Computed values

At the PBEsol level, a sheet of Ta3SeS5 (remark: doubtful: the cell and its end members may not have kept one structure) shows an enthalpy of mixing from the two-dimensional end members TaS2 and TaSe2 of the same structure type of -0.333 meV atom⁻¹.